crystal	space group	theory	result
ScZr2Ni4Ge4	Immm	DFT (r2SCAN)	quadrupole coupling size (Zr) 19.1 MHz; highest NQR line (Zr) 5.25 MHz; field gradient Vzz (Ni) -1.33 ×10²¹ V/m²; field gradient's asymmetry (Ni) 0.99; quadrupole coupling size (Ni) 5.19 MHz; highest NQR line (Ni) 2.99 MHz
C10H10AuClN2S2	C2/c, #15	r2SCAN+rVV10	volume 12 Å³ per atom